Calculated properties

formula, case, functional, Ni–O(ligand) bond length [angstrom], Ni–OH distance [angstrom], min. Ni–water bond length [angstrom], longest Ni–O(aqua) distance [angstrom]
[Ni(H3SiO4)(OH)(H2O)4] dissolved in water, "octahedral, triplet, ligand bound by 1 O, protonated at O ×3; ligand, in any protonation state: silicate", B3LYP-D4/C-PCM with no outer waters, 2.035, 2.019, 2.141, 2.154
[Ni(HO2)(OH)(H2O)4] dissolved in water, "octahedral, triplet, ligand bound by 1 O, protonated at O; ligand, in any protonation state: peroxide", B3LYP-D4/C-PCM with no outer waters, 2.016, 2.023, 2.137, 2.160